First-principles data

When the reaction Zn-O + H2O → Zn-OH + H-O of one molecule with one Zn-O bond in InGaZnO4 in non-crystalline form (at one 1.97 Å bond picked for a low transition state, with the attacked Zn bonded to 4 O, and the leaving O to 2 Zn and 2 In at angles of 84°, 113° and 166° to the bond, with the molecule beside it, before it reacts) is calculated with r2SCAN+rVV10 (remark: a learned potential made the glass; other bonds change too), the net Bader charge of the zinc atom under attack is 1.30 e, the QTAIM charge of the leaving O atom is -1.28 e, the Bader charge on the O atom of the molecule is -1.32 e and the Bader charge on the transferred H atom is 0.65 e.
We ran rev-vdW-DF2 on Al–acac cleavage in Al(CH3CH(CH2)CH3)2(acac)* yielding Al(CH3CH(CH2)CH3)2* + acac* on the Al/Rh-terminated RhAl(110) slab (acac: acetylacetonate) (remark: the barrier may be too low, as DFT didn't follow the whole path; DFT didn't follow the whole path) and found that its transition-state Al–O bond length for the bond being broken is 3.75 Å, its absolute value of the transition-state imaginary frequency, frozen slab is 17 cm^-1, its net Bader charge on the adsorbate in the activated complex is -0.42 e and its zero-point energy contribution to the forward activation barrier is -0.02 eV.